Simulation summary

Q: What does DFT (PBEsol) give for a two-dimensional crystal of SnPtSe4?
A: The calculated band gap is 0.8 eV.

Q: What does PBE+SOC give for In3GaP2As2 [Amm2] (at 2 GPa)?
A: The calculated band gap is 0.2 eV.

Q: What does DFT-LDA give for ZrTiCrN3 [P3m1, no. 156] (remark: not the ground state)?
A: The calculated band gap is 0.0 eV.

Q: What does PBEsol+D3 give for MgCd3Zn2Te6 [P3m1] (+1% biaxial strain in the (0001) plane)?
A: The calculated band gap is 1.0 eV.

Task: estimate the revPBE result for LaNiAl3 [I4mm].
Answer: calculated band gap 0.0 eV

Q: What does PBE+D3 give for ordered Ge0.5Si0.5O2 [C2, no. 5] (at 6 gigapascals)?
A: The calculated band gap is 4.4 eV.

Task: estimate the DFT (PBEsol) result for W2Co [Fmmm, no. 69] (lattice fixed to that of Fe2Co).
Answer: calculated band gap 0.0 eV

Task: estimate the DFT (PBEsol) result for β-InGaO3 ((001) plane strained biaxially by -1.6%).
Answer: calculated band gap 1.7 eV
In experiments on unstrained InGaO3 (β-Ga2O3 type, C2/m), the band gap is 3.3 eV (approximate).

Q: What does HSE06 hybrid DFT give for GaAlBN3 [Amm2, no. 38]?
A: The calculated band gap is 3.2 eV.

Q: What does DFT-LDA give for Na2ZnHfO4 [C2/m, no. 12] (+3.6% [010]/[100] shear strain)?
A: The calculated band gap is 2.9 eV.

Task: estimate the DFT-LDA result for Pb6S5Se [P-3m1, no. 164] ((0001) plane strained biaxially by +2.4%) (remark: doubtful: the gap is so narrow that the bands may be crossed or inverted).
Answer: calculated band gap 0.1 eV

Q: What does DFT (PBE) give for Cd7MgSe8 [P3m1]?
A: The calculated band gap is 0.6 eV.